First-principles data

At the transition-state theory on HSE06-D3(BJ)//r2SCAN+rVV10 with a ωB97M-V cluster correction level, the reaction O-AlMeCl* + N2H4 → O-AlCl(NHNH2)* + CH4 (co-reactant's ligand exchange; following O-H* + AlMe2Cl → O-AlMeCl* + CH4; the grafted Al is bonded to one O and one OH of the surface) on α-cristobalite SiO2(101) with 4.9 single silanols per nm² (1.63 nm² cell) (remark: r2SCAN+rVV10 missed its lab check on barriers; a lower path may exist) shows a lg(r/s⁻¹) per vacant site for reaction from the gas phase at 300 °C and 1 Torr of -1.0, a lg(r/s⁻¹) per vacant site for reaction from the gas phase at 400 °C and 1 Torr of -0.7, a log10(k$_{f}$/s⁻¹) at 100 °C starting from the adsorbed pre-reaction complex of -7.1, a log10(k$_{f}$/s⁻¹) at 200 °C starting from the adsorbed pre-reaction complex of -3.1, a log10(k$_{f}$/s⁻¹) at 300 °C starting from the adsorbed pre-reaction complex of -0.5 and a log10(k$_{f}$/s⁻¹) at 400 °C starting from the adsorbed pre-reaction complex of 1.3.